{"compound": "Si3GeS4Se4", "space_group": "P1", "method": "LDA", "enthalpy of mixing ΔH_mix from the P21/c end members SiSSe and GeSSe [meV/atom]": 0.673}